Simulation summary

Task: estimate the HSE result for Cs3W2Cl9 [P63/mmc].
Answer: maximum absolute local magnetic moment on W (atomic-sphere integration) 1.64 Bohr magnetons